DFT results

With r2SCAN, we obtain for Ar_i in Al3 Sc1 in Pm-3m (most stable site, Ar takes a site of Al and pushes that atom out, Ar next to 9 Al and 4 Sc, host Al displaced off the lattice sites, Ar taken from Ar gas) (remark: not checked against measurements; the small cell strains the interstitial, raising its energy) an energy of solution ΔE_sol (ZPE not included) of 7.97 eV and a zero-point-corrected energy of solution ΔE_sol of 7.99 eV.

Calculations on one CO molecule in amorphous SiO2 containing one OH for every six silicon atoms (simulated as Si36O75H6) (most stable site in a single supercell, center 2.81 Å from the nearest unperturbed host atom, shortest guest–host distance d(C–H) = 2.15 Å) with PBE0-D3(BJ) on r2SCAN+rVV10 geometries (remark: not checked against measurements; the glass is a bond-switching model) yield an E_sol (vs. free gas, < 0 if bound) of -0.33 eV.

With r2SCAN, we obtain for Zn_i in Si2 Ti1 in Fddd (remark: not checked against measurements) a Zn defect formation energy (reference: elemental bulk Zn) of 2.70 eV.

With RPBE on r2SCAN geometries, we obtain for Au_Ti in Al3 Ti1 in I4/mmm (remark: not checked against measurements) a defect formation energy of dissolved Au, chemical potentials fixed by bulk Au and bulk Ti of 1.49 eV.

Calculations on Mo_i in amorphous GeO2 (+2 charge state, Fermi level at the middle of the gap, averaged over supercells using the most stable site in each) with DD-PBE0 on r2SCAN geometries (remark: not checked against measurements; a learned potential made the glass; this method may prefer other sites) yield a dissolution energy with respect to a free Mo atom of -5.44 eV.

With r2SCAN, we obtain for the V_Si–N complex in Pd2 Si1 in P-62m (the lowest of the inequivalent Si sites, N next to 1 Si and 3 Pd, host Si displaced off the lattice sites, including the vacancy's formation, N taken from NH3 with release of H2, removed Si referred to the pure element) (remark: not checked against measurements; the whole cell distorts, so it may depend much on the cell's size) an energy of solution ΔE_sol (ZPE not included) of 4.64 eV and a zero-point-corrected energy of solution ΔE_sol of 4.20 eV.

Calculations on Ru_Mo in Mo2 N1 in I41/amd (chemical potentials bounded by the elemental phases or spontaneous vacancy formation, competing compounds not considered) with r2SCAN (remark: not checked against measurements; the host's order may not be its lowest; the perfect host can distort, which makes this less sure; may not be converged with the cell's size) yield an E_sol(Ru), Mo-rich, μ_Ru = E_bulk(Ru) of 0.22 eV and an E_sol(Ru), N-rich, μ_Ru = E_bulk(Ru) of 0.20 eV.

With PBEsol on r2SCAN geometries, we obtain for Si_Ta in C1 Ta1 in Fm-3m (chemical potentials bounded by the elemental phases or spontaneous vacancy formation, competing compounds not considered) (remark: not checked against measurements) an E_sol(Si), Ta-rich, μ_Si = E_bulk(Si) of 2.29 eV and an E_sol(Si), C-rich, μ_Si = E_bulk(Si) of 1.87 eV.

Calculations on Cl trapped at a vacancy in Mo in Im-3m (Cl next to 9 Mo, including the vacancy's formation, Cl taken from HCl with release of H2) with r2SCAN (remark: not checked against measurements) yield an energy of solution ΔE_sol (ZPE not included) of 4.15 eV and a zero-point-corrected energy of solution ΔE_sol of 4.14 eV.

Calculations on one He atom in ZrO2 (amorphous) (most stable site in a single supercell, center 2.34 Å from the nearest unperturbed host atom, shortest guest–host distance d(He–O) = 2.43 Å) with r2SCAN+rVV10 (remark: not checked against measurements; a learned potential made the glass) yield an E_sol (vs. free gas, < 0 if bound) of 0.20 eV and a vibrational zero-point contribution to the solution energy E_sol of 0.05 eV.

With rev-vdW-DF2 on r2SCAN+rVV10 geometries, we obtain for one N2 molecule in amorphous hydrogenated silicon carbonitride (a-SiCN:H) containing 21 at.% hydrogen (Si46N32C26H28 model) (most stable site in a single supercell, center 2.18 Å from the nearest unperturbed host atom, shortest guest–host distance d(N–H) = 2.21 Å) (remark: not checked against measurements; the glass is a bond-switching model; for the intact gas, which may also react with the glass) an E_sol (vs. free gas, < 0 if bound) of 0.25 eV.

Calculations on one NH3 molecule in amorphous Si36F8O68 representing fluorosilicate glass (SiOF) with 7 at.% F (most stable site in a single supercell, center 1.19 Å from the nearest unperturbed host atom, shortest guest–host distance d(N–Si) = 1.97 Å) with rev-vdW-DF2 on r2SCAN+rVV10 geometries (remark: not checked against measurements; the glass is a bond-switching model) yield an E_sol (vs. free gas, < 0 if bound) of -0.49 eV.

Calculations on Al_i in amorphous Si2N2O (+3 charge state, Fermi level at the middle of the gap, averaged over supercells using the most stable site in each) with HSE06 on r2SCAN geometries (remark: not checked against measurements; a learned potential made the glass; the guest binds to a flaw of the glass in some cells) yield a dissolution energy with respect to a free Al atom of -1.21 eV.

Calculations on one H2O molecule in Ta3N5 (amorphous) (most stable site in a single supercell, center 2.36 Å from the nearest unperturbed host atom, shortest guest–host distance d(H–N) = 1.85 Å) with PBE0-D3(BJ) on r2SCAN+rVV10 geometries (remark: not checked against measurements; a learned potential made the glass; bonds of the glass change; for the intact gas, which may also react with the glass) yield an E_sol (vs. free gas, < 0 if bound) of -0.53 eV.

With r2SCAN, we obtain for Pd_Cu in Al2 Cu1 in I4/mcm (remark: not checked against measurements) a defect formation energy of dissolved Pd, chemical potentials fixed by bulk Pd and bulk Cu of -1.08 eV.

With r2SCAN, we obtain for I bound to a monovacancy in Rh in Fm-3m (iodine uptake from HI with H2 evolution, at a site bordered by 12 Rh, counting the cost of creating the vacancy) (remark: not checked against measurements) an energy of solution ΔE_sol (ZPE not included) of 2.52 eV and a zero-point-corrected energy of solution ΔE_sol of 2.54 eV.

Calculations on one CO molecule in amorphous hydrogenated silicon with 10 at.% hydrogen content (simulated as H12Si108) (most stable site in a single supercell, center 2.5 Å from the nearest unperturbed host atom, shortest guest–host distance d(O–H) = 2.53 Å) with r2SCAN on r2SCAN+rVV10 geometries (remark: not checked against measurements; a learned potential made the glass; for the intact gas, which may also react with the glass) yield an E_sol (vs. free gas, < 0 if bound) of 0.02 eV.

Calculations on an extra Zr atom in amorphous Ti42C17N41 (relaxed from the largest voids, mean over sites) with RPBE on r2SCAN geometries (remark: not checked against measurements; a learned potential made the glass) yield a formation energy in the Zr-rich limit (bulk Zr reference) of -1.55 eV.

With r2SCAN+rVV10, we obtain for one HF molecule in porous carbon-doped oxide (SiCOH) with a methyl-to-silicon ratio of 2:3 (Si27C18O45H54 supercell) (most stable site in a single supercell, center 2.65 Å from the nearest unperturbed host atom, shortest guest–host distance d(H–O) = 1.66 Å) (remark: not checked against measurements; the glass is a bond-switching model) an E_sol (vs. free gas, < 0 if bound) of -0.51 eV and a vibrational zero-point contribution to the solution energy E_sol of 0.07 eV.

Calculations on the V_Ir–N complex in Ir1 Si1 in Pnma (N adjacent to 3 Si and 1 Ir, including the cost of creating the vacancy, NH3 as N source with H2 as by-product, elemental reservoir for the removed Ir) with r2SCAN+rVV10 on rescaled r2SCAN geometries (remark: not checked against measurements) yield an energy of solution ΔE_sol (ZPE not included) of 2.82 eV and an E_sol incl. r2SCAN ZPE of 2.42 eV.

Calculations on one additional In atom in a low-density amorphous SiO2 network (charge 0 e, most stable site in each amorphous cell, cell-averaged) with DD-PBE0 on r2SCAN geometries (remark: not checked against measurements; the glass is a bond-switching model) yield a dissolution energy with respect to a free In atom of -0.03 eV.

Calculations on one CO molecule in SiO2 (amorphous) (most stable site in a single supercell, center 3.07 Å from the nearest unperturbed host atom, shortest guest–host distance d(C–O) = 3.04 Å) with rev-vdW-DF2 on r2SCAN+rVV10 geometries (remark: not checked against measurements; a learned potential made the glass) yield an E_sol (vs. free gas, < 0 if bound) of -0.25 eV.

With RPBE on rescaled r2SCAN geometries, we obtain for the V_Al–H complex in Al1 Os1 in Pm-3m (H neighbors: 1 Os + 3 Al, one Os relocated (Os site → Al site), incl. vacancy formation energy, μ(H) from H2(g), μ(Al) from elemental Al) (remark: not checked against measurements) an energy of solution ΔE_sol (ZPE not included) of 2.72 eV and an E_sol incl. r2SCAN ZPE of 2.80 eV.

Calculations on the V_Mo–H complex in C1 Mo2 in Pbcn (H neighboring 3 Mo and 1 C, vacancy creation included, reference states: H2(g) for added H, elemental molybdenum for removed Mo) with RPBE on rescaled r2SCAN geometries (remark: not checked against measurements) yield an energy of solution ΔE_sol (ZPE not included) of 2.44 eV and an E_sol incl. r2SCAN ZPE of 2.49 eV.